Computed values

| compound | system | functional | remark | isotropic ⁶⁹Ga hyperfine coupling a [MHz] | axial ⁶⁹Ga hyperfine coupling b (A∥ = a + 2b) [MHz] |
|---|---|---|---|---|---|
| wurtzite GaN | vacancy–Mn defect pair (V_Ga–Mn_Ga), charge -2, spin 3/2, about Cs symmetry, nucleus: Ga with 4 N at 1.94 to 1.95 Å, 3.2 Å from the atom with the most spin, mean of 2 alike, the lower in isotropic coupling's size of 2 such | HSE | may be spin-contaminated; the isotropic part lacks core polarization | 14.3 | 0.96 |
| monoclinic Ga2O3 | In–Be defect pair (In_Ga–Be_Ga), charge +1, spin 1, on the Ga site with 4 O at a mean 1.84 Å and the Ga site with 6 O at a mean 2.00 Å, about C1 symmetry, nucleus: Ga with 6 O at 1.91 to 2.16 Å, 2.16 Å from the atom with the most spin | HSE | the isotropic part lacks core polarization | -17.1 | -0.31 |